Computed values

We ran r2SCAN+rVV10 on K2MgZr2S6 (space group C2/m) and found that its Mg quadrupolar coupling magnitude is 0.570 MHz, its highest Mg NQR frequency is 0.168 MHz, its EFG tensor eigenvalue V_zz for Zr is 0.195 ×10²¹ V/m², its zirconium electric field gradient (EFG) asymmetry parameter is 0.77, its Zr quadrupolar coupling magnitude is 0.830 MHz and its highest Zr NQR frequency is 0.228 MHz. When the Sc-Pt-Sn compound ScPt12Sn3 (space group P4/mmm, no. 123) is calculated with DFT (r2SCAN), the orbital-resolved DOS at E_F for Sc 3d (eV⁻¹ per Sc atom) is 0.071, the orbital-resolved DOS at E_F for Pt 5d (eV⁻¹ per Pt atom) is 0.49, the orbital-resolved DOS at E_F for Sn 5s (eV⁻¹ per Sn atom) is 0.019 and the orbital-resolved DOS at E_F for Sn 5p (eV⁻¹ per Sn atom) is 0.060. When Cu2TeCl6 (space group R-3, no. 148) is calculated with r2SCAN shifted to the HSE06 gap with spin–orbit coupling, the calculated absorption onset relative to the band gap is 0.15 eV, the direct absorption onset at α = 10 μm⁻¹ is 2.58 eV, the 589 nm absorption coefficient due to k-conserving transitions is 0.00 per μm and the ideal solar cell efficiency for a 0.5 μm thick absorber with direct absorption only is 11.9 %. When Mg2Ag2Au3 (space group C2/m) is calculated with DFT (r2SCAN), the average volume per atom is 17.5 A^3/atom. When CsH3P2O6 (space group P-1, no. 2) is calculated with r2SCAN shifted to the HSE06 gap, the n(589 nm) at 25° from c is 1.56, the real part of the refractive index at 589 nm with the electric field 56° off the b axis is 1.59 and the n (λ = 589 nm, E at 32° to a) is 1.59. When the strontium platinum bismuth arsenide Sr2Pt4BiAs3 (space group P-4m2, no. 115) is calculated with DFT (r2SCAN), the mean atoms-in-molecules (AIM) charge on Sr is 1.45 e, the mean atoms-in-molecules (AIM) charge on Pt is -0.77 e, the mean atoms-in-molecules (AIM) charge on Bi is 0.44 e and the mean atoms-in-molecules (AIM) charge on As is -0.08 e. We ran DFT (r2SCAN) on SrCaGa4 (space group Imm2) and found that its ε_2 at 3 eV excluding the intraband (Drude) term is 20 and its ε_2 at 5 eV excluding the intraband (Drude) term is 4.5. We ran DFT (r2SCAN) on MnNiPdAl (space group I-4m2) and found that its Ni quadrupolar coupling magnitude is 5.71 MHz, its highest Ni NQR frequency is 2.85 MHz, its EFG tensor eigenvalue V_zz for Pd is 1.13 ×10²¹ V/m², its palladium electric field gradient (EFG) asymmetry parameter is 0.00, its Pd quadrupolar coupling magnitude is 18.0 MHz and its highest Pd NQR frequency is 5.39 MHz. When C11H18Cl3N3O3 (space group Pc, no. 7) is calculated with r2SCAN+rVV10 shifted to the HSE06 gap, the direct absorption onset at α = 1 μm⁻¹ is 5.80 eV, the calculated absorption onset relative to the band gap is 0.05 eV, the direct absorption onset at α = 10 μm⁻¹ is 6.04 eV, the 589 nm absorption coefficient due to k-conserving transitions is 0.00 per μm and the ideal solar cell efficiency for a 0.5 μm thick absorber with direct absorption only is 0.0 %. We ran DFT (r2SCAN) on Mg4Pt5Sb4 (space group R3m) and found that its reflectivity (450 nm) is 41 %, its reflectivity (550 nm) is 38 %, its reflectivity (633 nm) is 46 % and its reflectivity (650 nm) is 46 %. When the hafnium zirconium nickel germanide HfZr2Ni4Ge4 (space group Immm, no. 71) is calculated with DFT (r2SCAN), the ρλ along the worst axis is 75.7 ×10⁻¹⁶ Ω m². When La2Ir4SnSi3 (space group P-4m2) is calculated with DFT (r2SCAN), the volume-specific absorption cross-section σ_abs/V of a small sphere in H₂O (400–700 nm) is 17 μm²/μm³ and the volume-specific absorption cross-section σ_abs/V of a small sphere in H₂O (700–1350 nm) is 5.4 μm²/μm³. When ScNbFe2 (space group Fm-3m) is calculated with DFT (r2SCAN), the maximum spin moment within an atomic sphere is 1.78 μB. When Mn2SnSe4 (space group Pnma) is calculated with DFT (r2SCAN), the T_ord (mean field) is 148 K and the paramagnetic Curie–Weiss temperature is -278 K. We ran r2SCAN+rVV10 on the strontium calcium phosphide SrCa2P2 (space group P-3m1, no. 164) and found that its shear modulus is 25.6 GPa, its Young modulus is 64.6 GPa, its Poisson ratio (ν) is 0.26, its mass per unit volume is 2.69 g/cm^3, its K is 43.6 GPa and its universal anisotropy index A^U is 0.84. When the Sr-Cu-Zn compound SrCu2Zn (space group R3m, no. 160) is calculated with DFT (r2SCAN), the calculated band gap is 0.00 eV. When C6H5N3O (space group P21/c) is calculated with r2SCAN+rVV10, the effective mass of holes in the a direction is 1.8 m₀ and the m_h* (⊥ ab plane) is 2.0 m₀. We ran r2SCAN+U on the cadmium iron neptunium oxide Cd2FeNpO6 (space group P-1, no. 2) and found that its energy above the convex hull is 68 meV atom⁻¹, its mass per unit volume is 7.89 g/cm^3 and its E_form (SOC) is -2.127 eV atom⁻¹. We ran DFT (r2SCAN) on Na4Pa3NbN8 (space group R-3m) and found that its average volume per atom is 14.6 A^3/atom. We ran DFT (r2SCAN) on V3Co2Pt3 (space group Pmmm) and found that its logarithmic volume derivative of the magnetic moment is 5.63 and its K is 213 GPa. When SrGeO2S (space group Cmcm, no. 63) is calculated with DFT (r2SCAN), the distance between the nearest germanium and oxygen atoms is 1.87 Å, the distance between the nearest germanium and sulfur atoms is 2.21 Å and the distance between the nearest strontium and oxygen atoms is 2.67 Å. When the magnesium gallium oxide MgGa4O7 (space group C2/c, no. 15) is calculated with hybrid DFT (HSE06), the calculated band gap is 4.51 eV. We ran DFT (r2SCAN) on the manganese iron silicide MnFeSi4 (space group P4/mmm, no. 123) and found that its volume magnetization μ_0M is 0.14 T and its spin polarization at the Fermi level is -37 %. When the Ag-Al compound Ag2Al13 (space group P-1, no. 2) is calculated with DFT (r2SCAN), the volume-specific absorption cross-section σ_abs/V of a small sphere in H₂O (400–700 nm) is 4.4 μm²/μm³ and the volume-specific absorption cross-section σ_abs/V of a small sphere in H₂O (700–1350 nm) is 1.2 μm²/μm³. When AcBrCl2 (space group Pm) is calculated with r2SCAN+rVV10 shifted to the HSE06 gap, the direct absorption onset at α = 1 μm⁻¹ is 6.22 eV, the calculated absorption onset relative to the band gap is 0.42 eV, the direct absorption onset at α = 10 μm⁻¹ is 6.69 eV, the 589 nm absorption coefficient due to k-conserving transitions is 0.00 per μm and the ideal solar cell efficiency for a 0.5 μm thick absorber with direct absorption only is 0.0 %. We ran r2SCAN+rVV10 on CsMgPdCl6 (space group C2) and found that its hole effective density of states (Nv) at 300 K is 3.7e+20 per cm³, its valence-band separation E_v1 − E_v2 within the VBM spin channel is 1.01 eV and its energy separation between the spin-up and spin-down valence-band maxima is 0.98 eV. When the potassium scandium plutonium oxide K2ScPuO6 (space group Fm-3m, no. 225) is calculated with r2SCAN+U, the absolute value of the spin moment μ_S at the Pu site (SOC included) is 1.13 μB. We ran r2SCAN+rVV10 on the scandium telluride Sc2Te3 (space group Fddd, no. 70) and found that its mean atoms-in-molecules (AIM) charge on Sc is 1.69 e and its mean atoms-in-molecules (AIM) charge on Te is -1.13 e. We ran r2SCAN+rVV10 on the cesium rubidium potassium chloride Cs3RbK2Cl6 (space group C2/m, no. 12) and found that its electron occupation of the 3p subshell per chlorine atom is 5.8 and its occupied Cl 3p band centre relative to the VBM is -0.33 eV. When Y2Pd3Au2 (space group C2/m) is calculated with DFT (r2SCAN), the mean atoms-in-molecules (AIM) charge on Y is 1.76 e, the mean atoms-in-molecules (AIM) charge on Pd is -0.58 e and the mean atoms-in-molecules (AIM) charge on Au is -0.89 e. When CoPdF6 (space group R-3) is calculated with r2SCAN+U shifted to the HSE06 gap, the n_⊥c (λ = 589 nm) is 2.57 and the refractive index at 589 nm for light polarized along c is 2.85. We ran DFT (r2SCAN) on Eu3Sb5O12 (space group I-43m) and found that its hydrostatic pressure coefficient of the energy gap is 14.7 meV/GPa, its calculated derivative of the band gap with respect to ln V is -0.95 eV, its calculated dE_g^dir/d ln V is -0.97 eV, its logarithmic volume derivative of the magnetic moment is 0.11 and its K is 64.7 GPa.